Simulation summary

1-dimethylamino-2-propanol adsorbed on α-cristobalite SiO2(101) with 4.9 single silanols per nm², not dissociated, surface concentration 0.61E14 cm-2; HSE06-D3//r²SCAN+rVV10 (remark: the same calculation in r2SCAN+rVV10 missed its lab check); ΔE_ads (negative means binding) -1.22 eV
acetylacetone (enol) adsorbed on Si(100)-(2×1), with one F on each dimer atom, not dissociated, surface concentration 0.85E14 cm-2; rev-vdW-DF2//r²SCAN+rVV10 (remark: not checked against measurements); ΔE_ads (negative means binding) -0.63 eV
adsorbed NH2 on a bare monoclinic HfO2 (-111) surface, not dissociated, surface concentration 0.76E14 cm-2; HSE06-D3//r²SCAN+rVV10 (remark: not checked against measurements); ΔE_ads (negative means binding) -1.25 eV